r2SCAN+rVV10 predicts that Cs₂LiScI₆ in #164 has a mean on site force constant (Cs) of 14 N/m, a mean on site force constant (Li) of 21 N/m, a mean on site force constant (Sc) of 106 N/m and a mean on site force constant (I) of 46 N/m. r2SCAN+U gives BaTm2NiO5 in Immm (at 300 K) a lattice thermal conductivity within one 100 nm grain (a) of 3.2 W/(m K), a lattice thermal conductivity within one 100 nm grain (b) of 3.1 W/(m K) and a lattice thermal conductivity within one 100 nm grain (c) of 2.2 W/(m K). r²SCAN predicts that K₄Zr₅O₁₂ in #164 has an energy above hull of 0.0 meV/atom, a cohesive energy of 6.33 eV/atom and a density of 4.34 g/cm³. r²SCAN gives B2 ScAg (remark: without LO-TO splitting) a top optical phonon of 164 cm-1. r²SCAN gives BaCu2O4 in I41/a a percent change of axes for 1 percent of volume (a) of 0.44 and a percent change of axes for 1 percent of volume (c) of 0.12. r²SCAN gives double perovskite barium zinc tungstate (at a temperature of 300 K) a median free path (heat carriers) of 10 nm, a median speed (heat carriers) of 2.6 km/s and a median lifetime (heat carriers) of 5.0 ps. r2SCAN+rVV10 gives Bi₄Te₅Se in #12 a nearest neighbours (Bi–Te) of 2.87 Å and a nearest neighbours (Bi–Se) of 3.06 Å. r2SCAN+rVV10 gives Cd₃ZnTe₄ in #215 a highest mode slope of 7.8 cm-1/GPa, a highest mode Gruneisen parameter of 2.10, a least Gruneisen parameter of modes from 50 cm-1 of 1.3 and a bulk modulus of 45 GPa. r2SCAN+U+rVV10 and HSE06 gives MnBr₂·2H₂O in #12 (remark: has imaginary modes) a highest polar longitudinal frequency of 3653 cm-1. r²SCAN predicts that Zn(IO3)2 in P21 (at 300 K) has a lattice thermal conductivity (a) of 1.9 W/(m K), a lattice thermal conductivity (b) of 1.2 W/(m K) and a lattice thermal conductivity (c) of 1.7 W/(m K). r²SCAN predicts that Ti₂InN MAX phase (at a temperature of 300 K) has a cubic forces at classical thermal displacements percent of harmonic of 14, a four phonon percent of heat carrying phonons scattering of 7 and a tunnelling percent of conductivity of 0.00. r2SCAN+U predicts that Ca₂AlCrO₅ in #46 has a net moment of 0.00 μB/atom.